First-principles data

TiRhNiAl [P4mm, tetragonal] by GGA-PBE => formation energy -0.7 eV per atom